DFT results

At the r2SCAN meta-GGA level, Ca7 In3 O2(110) (space group Cmmm, orthorhombic) (top layer half a plane of Ca, then CaO, Ca and In) shows a surface energy of 0.85 J/m2.